HSE06 hybrid DFT run on Y7Pt2Se2 [Imm2], (010) facet, slab thickness = 7.5 Å finished: electronic density of states near the Fermi level (within about 0.2 eV) = 0.955 states/eV per atom
HSE06 hybrid DFT run on Co2AgCu [R-3m], (11-20) surface, 5.2 Å film finished: electronic density of states near the Fermi level (within about 0.2 eV) = 0.282 states/eV per atom, spin polarization near the Fermi level = -12.67 %, highest spin magnetic moment among all atomic sites = 2.083 μ_B
PBEsol+SOC run on rock salt NpN finished: electronic density of states near the Fermi level (within about 0.2 eV) = 1.909 states/eV per atom, highest spin magnetic moment among all atomic sites = 2.223 μ_B, maximum on-site orbital magnetic moment (absolute value) = 2.319 μ_B; vs measured: ordered moment 1.4 μB (for Np)
HSE06 hybrid DFT run on NiSn6Bi [C2/m], (110) facet, slab thickness = 10.3 Å finished: electronic density of states near the Fermi level (within about 0.2 eV) = 0.365 states/eV per atom
r2SCAN+SOC run on ordered W0.625Mo0.375 [R32], (10-10) facet, slab thickness = 6.1 Å finished: electronic density of states near the Fermi level (within about 0.2 eV) = 0.924 states/eV per atom
HSE06 hybrid DFT run on ScPd2Sn [P63/mmc], (10-10) facet, slab thickness = 3.9 Å finished: electronic density of states near the Fermi level (within about 0.2 eV) = 0.417 states/eV per atom
PBEsol+SOC run on UNi2P2 [I4/mmm], (100) facet, slab thickness = 3.7 Å finished: electronic density of states near the Fermi level (within about 0.2 eV) = 1.731 states/eV per atom, highest spin magnetic moment among all atomic sites = 1.879 μ_B, maximum on-site orbital magnetic moment (absolute value) = 2.145 μ_B
DFT (PBEsol) run on La2FeGe4 [Amm2], (010) facet, slab thickness = 8.7 Å finished: electronic density of states near the Fermi level (within about 0.2 eV) = 0.667 states/eV per atom, spin polarization near the Fermi level = -9.64 %, highest spin magnetic moment among all atomic sites = 1.395 μ_B
r2SCAN meta-GGA run on Mg2PdAu6 [C2/m] finished: electronic density of states near the Fermi level (within about 0.2 eV) = 0.270 states/eV per atom
DFT-LDA run on MoPt2 [Immm], (001) facet, slab thickness = 12.4 Å finished: electronic density of states near the Fermi level (within about 0.2 eV) = 0.836 states/eV per atom
DFT-LDA run on MnN [I4/m], (110) facet, slab thickness = 15.8 Å finished: electronic density of states near the Fermi level (within about 0.2 eV) = 0.730 states/eV per atom
HSE06 hybrid DFT run on Pt2Ag, (11-20) film, about 12 Å thick ({110} on the underlying cubic axes), with Cu for the outermost Ag finished: electronic density of states near the Fermi level (within about 0.2 eV) = 0.739 states/eV per atom
mBEEF run on Nb5Cr [Cmmm], (010) facet, slab thickness = 6.7 Å (remark: doubtful) finished: electronic density of states near the Fermi level (within about 0.2 eV) = 1.224 states/eV per atom
HSE06 hybrid DFT run on Ba4Sr2Ca3 [C2/m] finished: electronic density of states near the Fermi level (within about 0.2 eV) = 1.318 states/eV per atom
DFT (PBEsol) run on CoGa3 [P42/mnm], (100) facet, slab thickness = 6.2 Å finished: electronic density of states near the Fermi level (within about 0.2 eV) = 0.773 states/eV per atom
vdW-DF run on LuCuAs2 [P4/nmm], (100) surface, 9.5 Å film finished: electronic density of states near the Fermi level (within about 0.2 eV) = 0.338 states/eV per atom